MS-PBEl predicts that Mo6 Pb1 Rh1 (Pm-3) (remark: doubtful: it includes the strain energy of another functional's geometry) has an energy of mixing from Mo3Rh and Mo3Pb in the Pm-3n structure of 18.43 meV/atom.